First-principles data

Crystal & Space group & Case & Method & Volume [Å³/atom] \\
\hline
RbLi₂InBr₅Cl & P1, triclinic & external pressure of 4 GPa & WC & 25.8 \\
Sr2RuN2 & I4/mmm & - & SCAN+rVV10 & 19.0 \\